Computed values

At the r²SCAN level, Cu10Sn3 (P63/m) shows a nearest-neighbour Cu–Cu distance of 2.54 Å and a nearest-neighbour Cu–Sn distance of 2.64 Å. According to r2SCAN with HSE06 band edges, substitutional Mg on the Cu site in lisiguangite (BiCuPtS₃) (remark: further charges may be stable) has an E(+1/0) - E_VBM of 1.27 eV and an E_CBM - E(+1/0) of 0.01 eV.